ZrTaHfSi<sub>6</sub> (P2) by vdW-DF-cx → calculated bandgap 0.00 eV
L10 FePt (P4/mmm), +1% uniaxial strain along [100] by HSE12s → calculated bandgap 0.00 eV
KHgInBr6 (P312) by DD-PBE0 → calculated bandgap 4.30 eV
ZnNiPtSc (F222) by optPBE-vdW → calculated bandgap 0.00 eV
tetragonal perovskite PbBaO<sub>3</sub>, -2% equibiaxial strain in (100) by r2SCAN+rVV10 → calculated bandgap 0.16 eV
InPd<sub>3</sub> (Immm) by HSE06 → calculated bandgap 0.00 eV
BiAuCa (P6<sub>3</sub>mc), using the CaAuSb cell parameters by PBEsol → calculated bandgap 0.00 eV
Au<sub>5</sub>Ca (F-43m) by HISS+SOC → calculated bandgap 0.00 eV; vs experiment: band gap 0 eV (AuBe5 type, a metal, no gap)
AgCu<sub>3</sub>Cs<sub>4</sub> (Pmm2), +2% biaxial strain in (001), no Poisson relaxation by HISS → calculated bandgap 0.00 eV
HfK<sub>2</sub>Cl<sub>2</sub>I<sub>4</sub> (C2/m), -1.2% strain applied along the [001] axis by RS-DDH → calculated bandgap 4.00 eV
TiNb<sub>3</sub>Ta<sub>2</sub>C<sub>6</sub> (P3m1) by optB88-vdW → calculated bandgap 0.00 eV
GaRhV<sub>2</sub> (P4/mmm) by r2SCAN+SOC → calculated bandgap 0.00 eV